Simulation summary

formula; symmetry; case; theory; remark; result
cesium silver oxide CsAgO2; Pmmm; -; SCAN; -; CBM effective mass 0.88 m_e
spinel CdIn2O4; -; -; LDA; -; calculated smallest direct gap 0.976 eV
barium gold gallium germanide BaAu2GaGe; F222; -; PBEsol; -; N(E) within ~0.4 eV of EF 0.473 states/eV per atom
Rb2H2S; C2/c; -; LDA; without LO-TO splitting; highest-frequency Γ mode without LO–TO splitting 4050 cm^-1
ZrNi2In3 intermetallic; P6/mmm; -; r²SCAN+rVV10; -; ΔHf -0.1 eV atom⁻¹
FePtNi4 intermetallic; P2/m; -; HISS; -; calculated VBM–CBM gap 0.0 eV
ScNbP2; R3m; -; PBEsol; -; ΔHf -1.3 eV atom⁻¹
niobium chromium carbide NbCrC2; P4/mmm; -; AM05; -; magnetic moment 0.4 μB per atom
potassium sodium rhodium hydride K2NaRhH6; P-3m1; -; PBEsol; -; "polycrystalline shear modulus in the Voigt-Reuss-Hill approximation 9.74 GPa; Young's modulus (Voigt–Reuss–Hill average) 23.83 GPa; c11 32.13 GPa; c12 8.73 GPa; c13 -0.43 GPa; c33 49.55 GPa"
SrCu3Zn2; P6/mmm; -; HSE06; doubtful: it includes the strain energy of another functional's geometry; ΔHf -0.1 eV atom⁻¹
magnesium nitride Mg3N2; P6_3/mmc; +3% biaxial strain in the (0001) plane; PBEsol; -; "energy relative to the unstrained structure 17.98 meV per atom; average of the two in-plane principal stresses (tension taken as positive) 7.264 GPa"
cobalt lead iodide CoPb2I6; C2/m; -; r²SCAN+rVV10; -; "theoretical density 5.807 g/cm³; avg. NN distance rNN 2.992 Å; lattice parameter a 16.20 Å; lattice parameter b 4.319 Å; c-axis length 10.41 Å; angle between the a and c axes of the conventional cell 104.2 deg"
titanium platinum lead silicide Ti4Pt4PbSi3; I-42m; -; r2SCAN; without LO-TO splitting; highest-frequency Γ mode without LO–TO splitting 359 cm^-1
ruthenium phosphide Ru3P2; P-3m1; -; MS0; -; N(E) within ~0.2 eV of EF 0.489 states/eV per atom
palmierite-type Ba3Nb2O8; -; -3% biaxial strain in the (10-10) plane; HSE06+BSE; -; "binding energy Eb of the lowest-energy direct exciton 1.209 eV; lowest dipole-allowed exciton energy 5.207 eV; BSE refractive index at 589 nm 2.001"
GaAl3PNAs2; Cm; -; PET-OMAD-S (machine-learned potential); -; "highest Gamma-point phonon wavenumber of the calculated cell 534.6 cm^-1; mixing enthalpy with respect to Cmm2 GaAl3N2As2 and Cmm2 GaAl3P2As2 16.18 meV per atom"